DFT results

double perovskite barium indium niobate, point defect F_O by r2SCAN with HSE06 band edges (remark: further charges may be stable) => trap depth Ec − Et (0/1+) 0.84 eV
Y3Au2In9 (space group Immm, orthorhombic) by r²SCAN => principal EFG component Vzz at the Au site 4.97 ×10²¹ V/m², Au quadrupolar asymmetry parameter ηQ 0.86, abs(CQ) for Au 65.7 MHz, highest-frequency Au NQR line 36.7 MHz
BiCuO3 (space group Pnma), neutral Bi vacancy, Bi-rich by r²SCAN (remark: ends as another defect, in which one Cu atom has moved into the empty site) => change in net magnetisation 1 Bohr magnetons
non-crystalline Sb0.27Se0.73 by r2SCAN+rVV10 => mean Born effective charge of antimony 2.80 e, mean Born effective charge of selenium -1.05 e
Y2Au2Zn3 (space group C2/m, monoclinic) by r²SCAN => principal EFG component Vzz at the Au site 14.5 ×10²¹ V/m², Au quadrupolar asymmetry parameter ηQ 0.55, abs(CQ) for Au 191 MHz, highest-frequency Au NQR line 100 MHz
Ca3FeN3 (space group P6_3/m, hexagonal) by r2SCAN + SOC => magnetocrystalline anisotropy energy per unit volume 0.21 MJ/m³, MCA energy 0.14 meV per magnetic atom
Zr2B (space group R3m, rhombohedral) by r²SCAN => interstitial electron count per f.u. 0.04
AuScSnTe3 (space group P2_1/m, monoclinic) by r2SCAN+rVV10 => principal EFG component Vzz at the Au site 16.7 ×10²¹ V/m², Au quadrupolar asymmetry parameter ηQ 0.66, abs(CQ) for Au 221 MHz, highest-frequency Au NQR line 118 MHz